Simulation summary

1. alpha-alumina, Cl substitutional on O neighboring a Cl substitutional on O (Cl_O–Cl_O), charge +2, atom: Cl with 3 Al at 2.11 to 2.29 Å, 1 Cl at 2.65 Å and 4 O at 2.67 to 2.72 Å, part of the defect: PBEsol ΔSCF on r²SCAN geometries (remark: such values missed their lab check, which had only other elements) core-level Cl 2p binding-energy shift (relative to Cl on O's site at charge +1) -0.61 eV
2. electron-attachment-induced SiH3 loss from gas-phase In(SiH3)3 giving In(SiH3)2⁻: CCSD(T)//ωB97X-D3(BJ) (remark: not checked against measurements) thermochemical threshold energy at 0 K 0.54 eV
3. gaseous AuCl(PF3), name: chloro(trifluorophosphine)gold: ωB97M-V without VV10//ωB97X-D3(BJ) (remark: not checked against measurements) mean static electronic polarizability 10.5 Å³
4. cubic tungsten (W) (space group Im-3m), B bound to a monovacancy, B next to 5 W: RPBE on rescaled r²SCAN geometries (remark: not checked against measurements) binding energy of interstitial B to the vacancy (positive if they attract, without zero-point energy) 2.61 eV, binding energy of interstitial B to the vacancy (positive if they attract, with zero-point energy from r2SCAN) 2.69 eV
5. bare C54 TiSi2(001) surface, reaction HfCp2Cl2 → Hf(C5H5)2Cl* + Cl* (HfCp2Cl2 = dichlorobis(cyclopentadienyl)hafnium), 1.57 nm² cell: RPBE//r²SCAN+rVV10 (remark: r2SCAN+rVV10 missed its lab check on barriers; the slab has a lower form) transition-state energy (relative to the separated reactants) 0.10 eV
6. F at the Σ3 (112) coherent twin (symmetric tilt about [1-10]) in bcc Mo, interstitial, 2.74 solute atoms per nm²: PBEsol + Landauer transport (remark: the same calculation in r2SCAN missed its lab check on pure metals' clean boundaries) specific resistance added to the clean boundary's 0.243 fΩ m², specific resistance 0.885 fΩ m², mean electron reflection probability 52.3 %, Landauer conductance per area 0.5909 ×10¹⁵ S/m²
7. TiO2 in the rutile structure with Al on 2 of the Ti sites and 1 O site left vacant in 16 formula units, lowest arrangement found, (100) film at 0% biaxial strain, space group Fmm2, the ideal rutile cell's axes: r²SCAN+rVV10 (remark: not checked against measurements; functionals give different space groups; undoped rutile TiO2 comes out much too soft; includes local shifts around the defects) mean polar displacement of Ti along a 0.034 Å, mean polar displacement of Ti along b 0.034 Å, mean polar displacement of Ti along c 0.000 Å
8. wurtzite zinc oxide, Li substitutional on Zn neighboring an O-site vacancy (Li_Zn–V_O), charge +1, atom: Li with 3 O at 1.87 to 1.88 Å, part of the defect: HSE06 ΔSCF on r²SCAN geometries (remark: such values missed their lab check, which had only other elements) core-level Li 1s binding-energy shift (relative to Li on Zn's site at charge -1) 1.32 eV